Computed values

* titanium nickelide (TiNi) (#123): MEAM (force field) (remark: doubtful: the cell and its end members may not have kept one structure) enthalpy of mixing ΔH_mix with respect to pure Fm-3m titanium and Fm-3m nickel -398.9 meV/atom